Simulation summary

GGA-PBEsol run on Hf2ZrCN2 [P-3m1, trigonal], (10-10) surface plane, 5.6 Å slab finished: average nearest-neighbor distance = 2.061 Å, separation of the film's two opposite outermost atomic planes = 4.186 Å, shortest interatomic distance d_min = 2.026 Å
DFT-LDA run on ordered Zr0.5Ti0.5N [R-3m, rhombohedral], (10-10) surface plane, 3.6 Å slab finished: average nearest-neighbor distance = 2.032 Å, separation of the film's two opposite outermost atomic planes = 2.425 Å, shortest interatomic distance d_min = 1.957 Å
GGA-PBEsol run on ZrN [P63/mmc, hexagonal], (10-10) surface plane, 11.0 Å slab finished: average nearest-neighbor distance = 2.230 Å, separation of the film's two opposite outermost atomic planes = 9.597 Å, shortest interatomic distance d_min = 2.186 Å
GGA-PBEsol run on FeCo2Pt [Pmmm, orthorhombic], (1 1 0) surface plane, 8.4 Å slab finished: average nearest-neighbor distance = 2.455 Å, separation of the film's two opposite outermost atomic planes = 6.358 Å, shortest interatomic distance d_min = 2.386 Å
GGA-PBEsol run on Cu3Au-type HfIr3, (1 1 1) surface plane, 6.8 Å slab finished: average nearest-neighbor distance = 2.715 Å, separation of the film's two opposite outermost atomic planes = 4.473 Å, shortest interatomic distance d_min = 2.705 Å
r²SCAN run on Sn6TeSSe10, free-standing 2D crystal finished: average nearest-neighbor distance = 2.694 Å, thickness between the outermost atoms = 3.503 Å, lattice parameter a = 6.656 Å, lattice parameter b = 11.55 Å, mean interatomic distance between sulfur and its 3 nearest neighbouring atoms = 2.602 Å, mean interatomic distance between tellurium and its 3 nearest neighbouring atoms = 2.908 Å
PBE+D3(BJ) run on BiSb3S3Te3 [Cm], sheet, 2 layers finished: average nearest-neighbor distance = 2.848 Å, thickness between the outermost atoms = 16.85 Å, average interlayer spacing = 9.655 Å
DFT-LDA run on MnGaSn [P4/nmm, tetragonal], (1 0 0) surface plane, 6.1 Å slab finished: average nearest-neighbor distance = 2.521 Å, separation of the film's two opposite outermost atomic planes = 4.572 Å, shortest interatomic distance d_min = 2.417 Å
GGA-PBEsol run on CuBiS2 [Pnma, orthorhombic], (0 1 0) surface plane, 7.8 Å slab finished: average nearest-neighbor distance = 2.307 Å, separation of the film's two opposite outermost atomic planes = 6.456 Å, shortest interatomic distance d_min = 2.214 Å
GGA-PBE run on rock-salt RbF [Fm-3m, cubic], (0 0 1) surface plane, 17.2 Å slab finished: average nearest-neighbor distance = 2.838 Å, separation of the film's two opposite outermost atomic planes = 14.34 Å, shortest interatomic distance d_min = 2.812 Å
PBE+D3(BJ) run on TaSnSe4 [P2/m], sheet, 1 layer finished: average nearest-neighbor distance = 2.625 Å, thickness between the outermost atoms = 3.151 Å, lattice parameter a = 3.624 Å, lattice parameter b = 6.750 Å
DFT-LDA run on ordered W0.2Mo0.8 [I4/m, tetragonal], (1 1 0) surface plane, 9.9 Å slab finished: average nearest-neighbor distance = 2.605 Å, separation of the film's two opposite outermost atomic planes = 8.451 Å, shortest interatomic distance d_min = 2.543 Å
PBE+D3(BJ) run on bulk Janus 3R-MoSSe, free-standing 2D crystal, number of layers: 3 finished: average nearest-neighbor distance = 2.445 Å, thickness between the outermost atoms = 15.57 Å, average interlayer spacing = 6.163 Å
GGA-PBEsol run on In2AlSb2As [P3m1, trigonal], (11-20) surface plane, 6.6 Å slab finished: average nearest-neighbor distance = 2.639 Å, separation of the film's two opposite outermost atomic planes = 5.241 Å, shortest interatomic distance d_min = 2.423 Å
GGA-PBEsol run on LaYO3 [P-3m1], (11-20) surface, 7.6 Å film finished: average nearest-neighbor distance = 2.215 Å, separation of the film's two opposite outermost atomic planes = 6.046 Å, shortest interatomic distance d_min = 2.101 Å
GGA-PBE run on MoN [I4/mmm], (110) surface, 4.0 Å film finished: average nearest-neighbor distance = 1.968 Å, separation of the film's two opposite outermost atomic planes = 2.107 Å, shortest interatomic distance d_min = 1.968 Å
GGA-PBEsol run on Os [P63/mmc], (10-10) surface, 7.1 Å film finished: average nearest-neighbor distance = 2.635 Å, separation of the film's two opposite outermost atomic planes = 5.247 Å, shortest interatomic distance d_min = 2.631 Å
r²SCAN run on Tl2AlInSe4 [I-42m, tetragonal], (1 0 0) surface plane, 12.0 Å slab finished: average nearest-neighbor distance = 2.664 Å, separation of the film's two opposite outermost atomic planes = 10.74 Å, shortest interatomic distance d_min = 2.400 Å
GGA-PBEsol run on SrInAl2Sb [P3m1, trigonal], (11-20) surface plane, 4.5 Å slab finished: average nearest-neighbor distance = 2.821 Å, separation of the film's two opposite outermost atomic planes = 3.216 Å, shortest interatomic distance d_min = 2.690 Å
GGA-PBEsol run on CoNiSi [Pnma, orthorhombic], (0 1 0) surface plane, 5.5 Å slab finished: average nearest-neighbor distance = 2.269 Å, separation of the film's two opposite outermost atomic planes = 3.788 Å, shortest interatomic distance d_min = 2.238 Å
r²SCAN run on PbZnO2 [P21/m, monoclinic], (0 1 0) surface plane, 12.9 Å slab finished: average nearest-neighbor distance = 1.980 Å, separation of the film's two opposite outermost atomic planes = 10.20 Å, shortest interatomic distance d_min = 1.797 Å
GGA-PBE run on CoGe2 [P-3m1, trigonal], (10-10) surface plane, 13.1 Å slab finished: average nearest-neighbor distance = 2.316 Å, separation of the film's two opposite outermost atomic planes = 11.63 Å, shortest interatomic distance d_min = 2.256 Å
GGA-PBE run on WGeSi [I4mm, tetragonal], (1 1 0) surface plane, 9.3 Å slab finished: average nearest-neighbor distance = 2.560 Å, separation of the film's two opposite outermost atomic planes = 7.392 Å, shortest interatomic distance d_min = 2.508 Å
GGA-PBEsol run on MgHg2 [C2/m, monoclinic], (0 0 1) surface plane, 13.5 Å slab finished: average nearest-neighbor distance = 2.897 Å, separation of the film's two opposite outermost atomic planes = 12.14 Å, shortest interatomic distance d_min = 2.862 Å
GGA-PBE run on SnSi3C4 [R3m], (11-20) surface, 8.1 Å film finished: average nearest-neighbor distance = 1.880 Å, separation of the film's two opposite outermost atomic planes = 7.312 Å, shortest interatomic distance d_min = 1.775 Å
rev-vdW-DF2 run on MnPSe3 [R-3, rhombohedral], free-standing 2D crystal, number of layers: 2 (remark: not the ground state) finished: average nearest-neighbor distance = 2.323 Å, thickness between the outermost atoms = 9.918 Å, average interlayer spacing = 6.558 Å
GGA-PBEsol run on Ba2Mn2OSe2F2 [I4/mmm, tetragonal], (1 0 0) surface plane, 4.2 Å slab finished: average nearest-neighbor distance = 2.405 Å, separation of the film's two opposite outermost atomic planes = 4.798 Å, shortest interatomic distance d_min = 2.095 Å
GGA-PBE run on alpha-Al2O3 [R-3c, rhombohedral], (10-11) surface plane, 7.9 Å slab finished: average nearest-neighbor distance = 1.782 Å, separation of the film's two opposite outermost atomic planes = 7.802 Å, shortest interatomic distance d_min = 1.716 Å
rev-vdW-DF2 run on CrOBr [Pmmn, orthorhombic], free-standing 2D crystal, 1-layer-thick film finished: average nearest-neighbor distance = 2.140 Å, thickness between the outermost atoms = 5.363 Å, lattice parameter a = 3.282 Å, lattice parameter b = 3.852 Å
GGA-PBE run on PtPdSi2 [Pmn21, orthorhombic], (1 0 0) surface plane, 3.6 Å slab finished: average nearest-neighbor distance = 2.436 Å, separation of the film's two opposite outermost atomic planes = 2.560 Å, shortest interatomic distance d_min = 2.436 Å
GGA-PBE run on wurtzite BN, (11-20) surface plane, 10.2 Å slab finished: average nearest-neighbor distance = 1.517 Å, separation of the film's two opposite outermost atomic planes = 8.859 Å, shortest interatomic distance d_min = 1.418 Å
rev-vdW-DF2 run on orthorhombic GeS, free-standing 2D crystal, 1-layer-thick film finished: average nearest-neighbor distance = 2.417 Å, thickness between the outermost atoms = 2.579 Å, lattice parameter a = 3.670 Å, lattice parameter b = 4.351 Å